{"formula": "oxygen-vacancy–fluorine complex near the interface of an amorphous Al2O3 film on amorphous SiO2", "case": "a-Al2O3 side of interface 2, d = 0.5 Å", "xc": "HSE06 hybrid DFT", "remark": "one site in one model; includes a wider rearrangement of the stack; a lower structure may be missing; not checked against measurements", "binding energy (positive if bound) relative to interstitial F 5.1 Å into the amorphous Al2O3, Fermi level at the VBM of amorphous Al2O3 [eV]": 1.96, "F dissociation energy to interstitial F 5.1 Å into a-Al2O3, E_F at mid-gap of a-Al2O3 [eV]": 1.96}